## Cs1 K2 O8 P2 Sc1 [No. 164], n-type carriers
HSE06 + SOC results
thermopower at 600 K for a doping level of 1e+18 cm⁻³: -636 μV K⁻¹
thermopower at 600 K for a doping level of 1e+19 cm⁻³: -438 μV K⁻¹
thermopower at 600 K for a doping level of 1e+20 cm⁻³: -248 μV K⁻¹
thermopower at 600 K for a doping level of 1e+21 cm⁻³: -115 μV K⁻¹

## ordered Ga1.75Al0.25O3 [No. 2], n-type carriers
r2SCAN + SOC results
thermopower at 600 K for a doping level of 1e+18 cm⁻³: -422 μV K⁻¹
thermopower at 600 K for a doping level of 1e+19 cm⁻³: -230 μV K⁻¹
thermopower at 600 K for a doping level of 1e+20 cm⁻³: -79 μV K⁻¹

## B1 Dy1 Pt3 [No. 99], mobile holes (h⁺)
hybrid DFT (HSE06) results
thermopower at 600 K for a doping level of 1e+18 cm⁻³: 3 μV K⁻¹
thermopower at 600 K for a doping level of 1e+19 cm⁻³: 3 μV K⁻¹
thermopower at 600 K for a doping level of 1e+20 cm⁻³: 3 μV K⁻¹
thermopower at 600 K for a doping level of 1e+21 cm⁻³: 4 μV K⁻¹

## Al4 P6 S18 [No. 5], n-type carriers
r2SCAN + SOC results
thermopower at 600 K for a doping level of 1e+18 cm⁻³: -648 μV K⁻¹
thermopower at 600 K for a doping level of 1e+19 cm⁻³: -450 μV K⁻¹
thermopower at 600 K for a doping level of 1e+20 cm⁻³: -257 μV K⁻¹
thermopower at 600 K for a doping level of 1e+21 cm⁻³: -89 μV K⁻¹

## Ag1 O8 W2 Y1 [No. 12], mobile holes (h⁺)
r2SCAN + SOC results
thermopower at 600 K for a doping level of 1e+18 cm⁻³: 746 μV K⁻¹
thermopower at 600 K for a doping level of 1e+19 cm⁻³: 548 μV K⁻¹
thermopower at 600 K for a doping level of 1e+20 cm⁻³: 349 μV K⁻¹
thermopower at 600 K for a doping level of 1e+21 cm⁻³: 150 μV K⁻¹

## CsNa2Cl3·2H2O [No. 15], mobile holes (h⁺)
HSE06 + SOC results
thermopower at 600 K for a doping level of 1e+18 cm⁻³: 760 μV K⁻¹
thermopower at 600 K for a doping level of 1e+19 cm⁻³: 561 μV K⁻¹
thermopower at 600 K for a doping level of 1e+20 cm⁻³: 362 μV K⁻¹
thermopower at 600 K for a doping level of 1e+21 cm⁻³: 154 μV K⁻¹

## double perovskite Ca2GaTaO6, mobile holes (h⁺)
r2SCAN + SOC results
remark: The holes are so heavy that they may hop rather than move in bands, which the calculation assumes
thermopower at 600 K for a doping level of 1e+18 cm⁻³: 869 μV K⁻¹
thermopower at 600 K for a doping level of 1e+19 cm⁻³: 671 μV K⁻¹
thermopower at 600 K for a doping level of 1e+20 cm⁻³: 473 μV K⁻¹
thermopower at 600 K for a doping level of 1e+21 cm⁻³: 279 μV K⁻¹

## Ba1 O13 S4 [No. 15], mobile holes (h⁺)
HSE06 + SOC results
remark: The holes are so heavy that they may hop rather than move in bands, which the calculation assumes
thermopower at 600 K for a doping level of 1e+18 cm⁻³: 816 μV K⁻¹
thermopower at 600 K for a doping level of 1e+19 cm⁻³: 618 μV K⁻¹
thermopower at 600 K for a doping level of 1e+20 cm⁻³: 419 μV K⁻¹
thermopower at 600 K for a doping level of 1e+21 cm⁻³: 219 μV K⁻¹

## α-LiAlH4 [P21/c], holes
HSE06 + SOC results
thermopower at 600 K for a doping level of 1e+18 cm⁻³: 652 μV K⁻¹
thermopower at 600 K for a doping level of 1e+19 cm⁻³: 454 μV K⁻¹
thermopower at 600 K for a doping level of 1e+20 cm⁻³: 259 μV K⁻¹
thermopower at 600 K for a doping level of 1e+21 cm⁻³: 90 μV K⁻¹

## Ba1 O13 Ti6 [No. 2], n-type carriers
r2SCAN + SOC results
remark: The electrons are so heavy that they may hop rather than move in bands, which the calculation assumes
thermopower at 600 K for a doping level of 1e+18 cm⁻³: -791 μV K⁻¹
thermopower at 600 K for a doping level of 1e+19 cm⁻³: -592 μV K⁻¹
thermopower at 600 K for a doping level of 1e+20 cm⁻³: -394 μV K⁻¹
thermopower at 600 K for a doping level of 1e+21 cm⁻³: -196 μV K⁻¹

## B1 Be2 F2 H4 N1 O3 [No. 146], mobile holes (h⁺)
r2SCAN + SOC results
thermopower at 600 K for a doping level of 1e+18 cm⁻³: 805 μV K⁻¹
thermopower at 600 K for a doping level of 1e+19 cm⁻³: 607 μV K⁻¹
thermopower at 600 K for a doping level of 1e+20 cm⁻³: 409 μV K⁻¹
thermopower at 600 K for a doping level of 1e+21 cm⁻³: 215 μV K⁻¹

## BiGaSe3 [Ama2], electrons
HSE06 + SOC results
thermopower at 600 K for a doping level of 1e+18 cm⁻³: -515 μV K⁻¹
thermopower at 600 K for a doping level of 1e+19 cm⁻³: -323 μV K⁻¹
thermopower at 600 K for a doping level of 1e+20 cm⁻³: -172 μV K⁻¹
thermopower at 600 K for a doping level of 1e+21 cm⁻³: -68 μV K⁻¹

## Ba2 Cu2 S3 [No. 12], n-type carriers
HSE06 + SOC results
thermopower at 600 K for a doping level of 1e+18 cm⁻³: -543 μV K⁻¹
thermopower at 600 K for a doping level of 1e+19 cm⁻³: -347 μV K⁻¹
thermopower at 600 K for a doping level of 1e+20 cm⁻³: -165 μV K⁻¹
thermopower at 600 K for a doping level of 1e+21 cm⁻³: -50 μV K⁻¹

## CaAlSiO4F [C2/c], holes
HSE06 + SOC results
thermopower at 600 K for a doping level of 1e+18 cm⁻³: 777 μV K⁻¹
thermopower at 600 K for a doping level of 1e+19 cm⁻³: 579 μV K⁻¹
thermopower at 600 K for a doping level of 1e+20 cm⁻³: 382 μV K⁻¹
thermopower at 600 K for a doping level of 1e+21 cm⁻³: 200 μV K⁻¹

## Ba3 Ca1 O6 Pd1 [No. 167], mobile holes (h⁺)
r2SCAN + SOC results
thermopower at 600 K for a doping level of 1e+18 cm⁻³: 713 μV K⁻¹
thermopower at 600 K for a doping level of 1e+19 cm⁻³: 515 μV K⁻¹
thermopower at 600 K for a doping level of 1e+20 cm⁻³: 319 μV K⁻¹
thermopower at 600 K for a doping level of 1e+21 cm⁻³: 141 μV K⁻¹

## Cs2 Te2 [No. 55], mobile holes (h⁺)
HSE06 + SOC results
thermopower at 600 K for a doping level of 1e+18 cm⁻³: 645 μV K⁻¹
thermopower at 600 K for a doping level of 1e+19 cm⁻³: 448 μV K⁻¹
thermopower at 600 K for a doping level of 1e+20 cm⁻³: 263 μV K⁻¹
thermopower at 600 K for a doping level of 1e+21 cm⁻³: 132 μV K⁻¹